DFT results

r2SCAN with HSE06 band edges run on GaP(110) covered by ScSi (remark: this method failed a lab check: a barrier's change between two contacts on one III–V crystal; this method failed a lab check: a barrier's change between two nitrides or other such compounds on Si or Ge) finished: n-type Schottky barrier = 0.625 eV, p-type Schottky barrier = 1.61 eV
r2SCAN+rVV10 with HSE06 band edges run on CsN3(112) grown on ScTaO4(110) finished: band offset VBM(film) − VBM(substrate) = 0.685 eV, band offset CBM(film) − CBM(substrate) = 0.296 eV